First-principles data

Task: estimate the PBEsol result for tetragonal GaBAs2 in P-4m2 (under an applied pressure of 12 GPa) (remark: doubtful: the gap is so narrow that the bands may be crossed or inverted).
Answer: computed E_gap 0.09 eV

Q: What does evGW0@r2SCAN give for trigonal GeSi2 in P-3m1 (under biaxial strain of +3% in the (0001) plane, other dimensions fixed)?
A: The computed E_gap is 0.96 eV.

Q: What does PBEsol give for tetragonal MoNi2Cu in P4/mmm?
A: The computed E_gap is 0.00 eV.

Task: estimate the QSGW result for TaRhGe in F-43m.
Answer: computed E_gap 1.62 eV